Formula  Symmetry  Method  Colour CIELAB (L*)  Colour CIELAB (a*)  Colour CIELAB (b*)  Colour CIELAB (C*)
Ti6InAl  P-6m2  r2SCAN meta-GGA  79  2  1  2
Y3Au2In  P4/mmm  r2SCAN meta-GGA  75  1  1  1
Ta2RuPt  #139  r2SCAN meta-GGA  79  -2  -4  4
Na2ZnSn3  Cm  r2SCAN meta-GGA  79  1  -6  6
Nb3C2S  P63/mmc  r2SCAN meta-GGA  85  -1  7  7
Y3Rh4Ga2  C2/m  r2SCAN meta-GGA  78  0.00  2  2
MnNi9Si2  P4/mmm  r2SCAN meta-GGA  84  0.00  3  3
ZrRuAl  Cmcm  r2SCAN meta-GGA  76  -3  2  4
TbOsB4  Pbam  r2SCAN meta-GGA  69  0.00  -2  2
Y5In6  Immm  r2SCAN meta-GGA  79  -1  -3  3
Sr2Au3P  #25  r2SCAN meta-GGA  66  2  -5  5
Sc2Ga3Sn3  #47  r2SCAN meta-GGA  87  1  4  4
ZrV2Ga2  I4/mmm  r2SCAN meta-GGA  79  0.00  1  1
La3NiAl2O9  #164  r²SCAN+U  37  4  -6  7
GaNb2S4  #44  r2SCAN meta-GGA  67  1  -5  5
La3BC3  Cmcm  r2SCAN meta-GGA  67  -1  -3  3
Sc3Ni7Si4  #12  r2SCAN meta-GGA  79  0.00  4  4
Ca5Mg2Al  #55  r2SCAN meta-GGA  85  -2  7  7
WMoB2  #109  r2SCAN meta-GGA  84  -4  7  8
Pd2NiGa  #225  r2SCAN meta-GGA  75  -4  -5  6
Sr2AuGaP  P21/m  r²SCAN+rVV10  65  0.00  -9  9
CaAu11Ge  #12  r2SCAN meta-GGA  84  1  11  11
Ta2FeNi  #38  r2SCAN meta-GGA  79  0.00  1  1
URh2Ge2  #139  r2SCAN meta-GGA  76  5  5  7